Calculated properties

| Crystal | Space group | Case | Method | Remark | Result | experimental value |
|---|---|---|---|---|---|---|
| 3C-SiC | F-43m | - | SevenNet-0 (machine-learned potential) | - | energy relative to the R3m structure -665.5 meV/atom | - |
| SnCO₄ | P4/nbm | - | PBE | - | volume 8.8 Å³ per atom | - |
| ZrSiC₂ | P6₃mc | -1% biaxial strain parallel to (101̄0) | HSE06@PBE | doubtful: the k-points may have missed a band edge, or a crossing of bands | calculated smallest direct gap 1.392 eV | - |
| Pb₂ZrHfO₆ | R3m | +1.6% [0001] uniaxial strain | GW (G₀W₀@PBE) | - | calculated band gap 3.57 eV | - |
| SnSiO₄ | P6₃mc | - | HSE03 | - | calculated smallest direct gap 4.337 eV | - |
| CdZnNbVO7 | P1 | -1% biaxial strain in the (001) plane | r²SCAN+rVV10 | - | hole mass (harmonic mean over directions) 2.547 m_e | - |
| MgZnO₂ | R3̄m | +2.25% biaxial strain parallel to (0001) | SevenNet-l3i5 (machine-learned potential) | - | energy relative to the unstrained cell 9.489 meV/atom; mean in-plane stress, positive in tension 6.688 GPa | - |
| Ag₅PBr₂ | R3̄m | - | PBEsol | - | calculated band gap 0.00 eV | - |
| Hg₃SeTe₂ | P3m1 | - | PBE | - | volume 34.8 Å³ per atom | - |
| TaWO₄ | P6̄m2 | - | r2SCAN | - | density of states within about 0.2 eV of the Fermi level 0.502 states/eV per atom | - |
| GeSb2Se4 | - | sheet | r2SCAN | doubtful | ionization potential 4.96 eV | - |
| Hf3NbFe8 | P3m1 | +0.8% uniaxial strain along [0001] | PBE | - | lattice constant a 4.895 Å; lattice constant c 8.046 Å; density 10.69 g/cm³; mean distance to the nearest neighbour 2.577 Å; shortest distance from Hf to its first shell of neighbours 2.840 Å; longest distance from Hf to its first shell of neighbours 3.037 Å | - |
| MoRu | P6̄m2 | -3.6% biaxial strain parallel to (0001) | MACE-MPA-0 (machine-learned potential) | - | energy relative to the unstrained cell 58.92 meV/atom; mean in-plane stress, positive in tension -19.81 GPa | - |
| zinc-blende iron mononitride | F4̄3m | +0.5% biaxial strain parallel to (001) | AM05 | - | density of states within about 0.2 eV of the Fermi level 0.681 states/eV per atom; mean Fermi velocity 3.559 10⁵ m/s | - |
| Bi3SbSe6 | R3m | - | SevenNet-0+D3(BJ) (machine-learned potential) | - | bulk modulus 47 GPa | - |
| ZrSiTe | P4/nmm | - | optB88-vdW | - | formation energy -0.78 eV per atom | - |
| LaAgSb₂ | P4/nmm | +1.2% biaxial strain parallel to (100) | r2SCAN | - | energy relative to the unstrained cell 2.617 meV/atom; mean in-plane stress, positive in tension 1.297 GPa | - |
| Y2HfTiO7 | Cm | - | optB88-vdW | doubtful: it includes the strain energy of another functional's geometry | formation energy -3.72 eV per atom | - |
| NbWS3Se | C2/m | +1.5% biaxial strain in the (100) plane | PBE+D3(BJ) | - | lattice constant a 24.88 Å; lattice constant b 3.308 Å; lattice constant c 5.733 Å; density 6.527 g/cm³; mean distance to the nearest neighbour 2.449 Å; shortest distance from Se to its first shell of neighbours 2.552 Å | - |
| CdZnSe₂ | P3̄m1 | cell parameters taken from CdZnTe₂ | rev-vdW-DF2 | - | hole mass (harmonic mean over directions) 1.387 m_e | - |
| SiO2 | C2 | -1% uniaxial strain along [010] | PBEsol | - | lattice constant a 7.663 Å; lattice constant b 11.87 Å; lattice constant c 4.941 Å; density 1.942 g/cm³; mean distance to the nearest neighbour 1.621 Å; shortest distance from O to its first shell of neighbours 1.611 Å | unstrained SiO2 (amorphous, fused quartz): density 2200 kg/m³ (298 K) |
| RbPb₂I₅ | I4/mcm | +0.75% biaxial strain parallel to (110) | PBEsol | - | energy relative to the unstrained cell 0.430 meV/atom; mean in-plane stress, positive in tension 0.249 GPa | - |
| GaAl₂Sb₂As | P3m1 | - | PBEsol | - | density 4.507 g/cm³; mean distance to the nearest neighbour 2.563 Å; lattice constant a 4.252 Å; lattice constant c 10.40 Å; mean distance from the Sb site to its 4 nearest neighbours 2.639 Å | - |
| In₃AlSbAs₃ | Pmm2 | - | PET-MAD-S 1.6 (machine-learned potential) | without LO-TO splitting | highest zone-center phonon frequency 322 cm⁻¹ | - |